We ran HSE06 hybrid DFT on CaIr2SiP (space group I4mm, No. 107) and found that its formation energy from the elements is -1.04 eV atom⁻¹.
We ran optB88-vdW on Rb2NaLiZn2Se4 (space group C222) and found that its formation energy from the elements is -1.07 eV atom⁻¹.
We ran DFT (PBEsol) on Ga3Al2P2Sb3 (space group R3m) and found that its formation energy from the elements is -0.22 eV atom⁻¹.
When LiTi2Ir3 (space group P4/mmm) is calculated with vdW-DF (remark: doubtful: it includes the strain energy of another functional's geometry), the formation energy from the elements is -0.81 eV atom⁻¹.
We ran HSE06 hybrid DFT on TiAu4 (space group I4/mmm, No. 139) (remark: doubtful: it relaxed to a cell whose proportions differ from the given one's by over 8%) and found that its formation energy from the elements is -0.07 eV atom⁻¹.
When Cd3Ge3S2Se2Te2 (space group Cm) is calculated with DFT (PBEsol), the formation energy from the elements is -0.30 eV atom⁻¹.
When IrAl2 (space group Immm, No. 71) is calculated with DFT (PBEsol), the formation energy from the elements is -0.76 eV atom⁻¹.
When Sc3As2S (space group Immm, No. 71) is calculated with rSCAN (remark: doubtful: it includes the strain energy of another functional's geometry), the formation energy from the elements is -1.83 eV atom⁻¹.
When Fr2K2OBrCl (space group I4mm, No. 107) is calculated with rSCAN, the formation energy from the elements is -1.68 eV atom⁻¹.
We ran DFT-LDA on BiAuTe2 (space group R-3m, No. 166) (remark: doubtful: it includes the strain energy of another functional's geometry) and found that its formation energy from the elements is 0.10 eV atom⁻¹.
We ran PET-OMat-S (machine-learned potential) on AuGeAs (space group R3m, No. 160) and found that its formation energy from the elements is -0.03 eV atom⁻¹.
When Au6LiAgZn4 (space group I4/mmm, No. 139) is calculated with r2SCAN meta-GGA, the formation energy from the elements is -0.26 eV atom⁻¹.
We ran HSE06 hybrid DFT on MgLiTe2 (space group Amm2, No. 38) and found that its formation energy from the elements is -0.72 eV atom⁻¹.
When Na3LuCl6 (space group R3, No. 146) is calculated with HSE06 hybrid DFT, the formation energy from the elements is -2.16 eV atom⁻¹.
When Ti3Sn (space group Pm-3n, No. 223) is calculated with HSE06 hybrid DFT, the formation energy from the elements is -0.28 eV atom⁻¹.
We ran HSE06 hybrid DFT on NbNi5 (space group Cmmm) and found that its formation energy from the elements is -0.07 eV atom⁻¹.
We ran r2SCAN meta-GGA on RbLiZnO2 (space group P3m1) and found that its formation energy from the elements is -1.65 eV atom⁻¹.
We ran PET-OMat-S (machine-learned potential) on Sc6Cu4AlIn (space group I4/mmm, No. 139) and found that its formation energy from the elements is -0.33 eV atom⁻¹.
When In2Al2PSb3 (space group Pmm2, No. 25) is calculated with r2SCAN meta-GGA, the formation energy from the elements is -0.28 eV atom⁻¹.
We ran r2SCAN meta-GGA on SrCaNI (space group R3m, No. 160) and found that its formation energy from the elements is -1.40 eV atom⁻¹.
We ran r2SCAN+rVV10 on TiNi2 (space group Fd-3m) and found that its formation energy from the elements is -0.35 eV atom⁻¹.
We ran MACE-MPA-0 (machine-learned potential) on Ba3SiO (space group Imma) and found that its formation energy from the elements is -1.23 eV atom⁻¹.
We ran HSE06 hybrid DFT on MgNiTh2N4 (space group Pmm2, No. 25) and found that its formation energy from the elements is -0.98 eV atom⁻¹.
We ran DFT (PBEsol) on CdMg3O4 (space group Cmmm) and found that its formation energy from the elements is -2.32 eV atom⁻¹.